phosphorus substituting for aluminum at the coincidence interface of Al3Sc(111) with Si-terminated zinc-blende (3C) SiC(111), substituting on the most compressed Al site, one solute atom per 1.16 nm², matched at 4:13 surface cells, rotated by 13.9°, SiC strained by 4.1% and 4.1%
functional: r2SCAN
remark: not checked against measurements; an idealized interface, with no sites tried inside the SiC
solute binding energy relative to a substitutional site in bulk Al3Sc, negative if bound: -0.65 eV